Simulation summary

TlV2O4(IO3)3 in Ima2 | r²SCAN+rVV10 | density: 5.35 g cm⁻³ | decomposition energy ΔEd (compound minus competing phases): 4 meV per atom | cohesive energy Ec: 4.02 eV/atom
RbCr3O8 in P-3m1 | DFT (r2SCAN) | net spin moment: 0.00 Bohr magnetons per atom
Tl3Zn2F7 in I4/mmm | hybrid DFT (HSE06) | theoretical VBM–CBM gap: 4.82 eV
MgBeAl2 in Cmcm | DFT (r2SCAN) | shear modulus G: 46 GPa | E: 116 GPa
Mn4Fe5Co6Si5 in I-4 | DFT (r2SCAN) | density: 7.65 g cm⁻³ | decomposition energy ΔEd (compound minus competing phases): 56 meV per atom | cohesive energy Ec: 4.74 eV/atom | density of states at the Fermi energy: 0.53 per eV per atom
MnB2O4 in I-4 | hybrid DFT (HSE06) | theoretical VBM–CBM gap: 5.86 eV
YMg3 in Pm-3m | DFT (r2SCAN) | density: 2.64 g cm⁻³ | cohesive energy Ec: 2.38 eV/atom | density of states at the Fermi energy: 0.82 per eV per atom
Ta2NiBe3 in P6_3/mmc | DFT (r2SCAN) | net spin moment: 0.26 Bohr magnetons per atom
RhCu4Zn2 in R-3m | DFT (r2SCAN) | shear modulus G: 48 GPa | E: 132 GPa
Li2BaMg2Te4 in C2/m | HSEsol | theoretical minimum direct band gap: 2.88 eV | density: 4.18 g cm⁻³ | decomposition energy ΔEd (compound minus competing phases): 54 meV per atom
AcCoBr in P-3m1 | r²SCAN+rVV10 | atomic volume: 28.8 Å^3/atom
LiBaMnO3 in Cmcm | r²SCAN+U | formation energy: -2.42 eV/atom